{"formula": "rhombohedral InGaO3", "sg": "R3c", "xc": "PBE", "remark": "doubtful: it includes the strain energy of another functional's geometry", "formation energy [eV per atom]": -1.6}
{"formula": "triclinic Al3InGa2Sb6", "sg": "P1", "xc": "PBE", "formation energy [eV per atom]": -0.1}
{"formula": "Sn3Si5", "sg": "Amm2", "xc": "GFN1-xTB (tight binding)", "mean atomic volume [Å³ per atom]": 25}
{"formula": "Cd4Ca4As3PCl4", "sg": "P-6m2", "xc": "PBE", "remark": "doubtful: the gap is so narrow that the bands may be crossed or inverted", "calculated band gap [eV]": 0.0}
{"formula": "HfTi2TaSi8", "sg": "Pm", "case": "V substituting for Ti (site 2 of 2), 1 in 4", "xc": "PBEsol", "substitutional energy [eV]": 1.1}
{"formula": "tetragonal PdNiGe", "sg": "P4/nmm", "case": "(001)-oriented surface, 18.9 Å film", "xc": "PBE", "surface energy σ [J/m2]": 1.0}
{"formula": "TiNbC2", "sg": "R-3m", "xc": "r2SCAN", "a [angstrom]": 3.122, "c-axis lattice parameter [angstrom]": 15.25}
{"formula": "tetragonal In5As3Sb2", "sg": "I-4m2", "xc": "PBEsol", "second-order elastic constant C44 [GPa]": 30.30, "isotropic Poisson ratio (VRH)": 0.298, "empirical-model Hv [GPa]": 3.503, "vL (polycrystal) [km s⁻¹]": 3.782, "polycrystalline transverse sound velocity [km s⁻¹]": 2.029, "θD from elastic constants [K]": 215.4}